compound  space group  functional  E_f [eV/atom]
Cd2TiSnO6  R3  r²SCAN  -2.10
Ti3Co3SiGe2  P-6  GGA-PBE  -0.65